{"formula": "BaCa2(CO3)2F2", "sg": "Cmcm", "case": "holes", "xc": "r²SCAN + spin-orbit coupling", "(S²σ/τ)_max at T = 300 K [×10¹⁰ W/(m K² s)]": 12, "(S²σ/τ)_max at T = 600 K [×10¹⁰ W/(m K² s)]": 19, "(S²σ/τ)_max at T = 900 K [×10¹⁰ W/(m K² s)]": 21}